Formula  Space group  System  Method  Remark  Classical electron-capture energy barrier from the crossing of the configuration-coordinate curves, initial charge +1 [eV]  Marcus electron-capture barrier, q = +1 [eV]  ΔEb for hole capture, q = 0 (classical, from potential energy curves along the configuration coordinate) [eV]  Hole capture barrier from Marcus theory (initial charge state 0) [eV]
wurtzite GaN  P6_3mc, hexagonal  Ge–H complex (Ge_Ga–H_i), spin-polarized, total moment 1 μB at charge state +1 and 0 μB at charge state 0, not the lowest-energy structure but a metastable one at charge state 0  HSE06  one charge is never the lowest (negative U); the pair isn't bound at some charges; such barriers missed their lab check, and real ones can be far lower  0.00  0.00  0.97  0.80